Calculations on a surface O atom (bonded to H and 3 Hf; 1.6 Å below the adsorbate-free surface's top heavy atom) beside the adsorbed product of the step O-H* + Ta(NMe2)5 → O-Ta(NMe2)4* + HNMe2 on OH-terminated amorphous HfO<sub>2</sub> (6.7 OH nm⁻²) (adsorption density 0.84 nm⁻²) with HSE06 ΔSCF on r2SCAN+rVV10 geometries (remark: its lab check passed, but had no case like this; one small patch, and a learned potential made the glass; the product may have lower forms) yield an O 1s binding energy (referenced to the vacuum level of the adsorbate-free surface, calibrated to one measured line) of 536.96 eV and an O 1s CLS relative to the substrate component of 2.61 eV.

With r2SCAN ΔSCF on r2SCAN+rVV10 geometries, we obtain for a surface O atom (bonded to Si, and to B of the adsorbate; 0.3 Å below the adsorbate-free surface's top heavy atom) beside the adsorbed product of the step O-H* + BBr3 → O-BBr2* + HBr on (101)-oriented α-cristobalite SiO<sub>2</sub> with a single-silanol surface concentration of 4.9 × 10¹⁴ cm⁻² (adsorption density 0.61 nm⁻²) (remark: its lab check passed, but had no case like this; the product may have lower forms) an O 1s binding energy (referenced to the vacuum level of the adsorbate-free surface, calibrated to one measured line) of 538.64 eV, an O 1s CLS relative to the substrate component of 0.67 eV, an O 1s initial-state shift vs. the substrate line of 0.79 eV and a ΔBE_final(O 1s) vs. substrate peak of -0.12 eV.